Crystal & Symmetry & Functional & Magnetic moment per atom [μB per atom] \\
\hline
perovskite TaKO₃ & - & r²SCAN+rVV10 & 0.00 \\
ScAg2In & Fm-3m & r²SCAN+rVV10 & 0.00 \\